compound & case & functional & net magnetic moment μ [μB per atom] \\
\hline
monoclinic Cr$_3$Se$_4$ & +2% [010] uniaxial strain & DFT (PBE) & 1.4 \\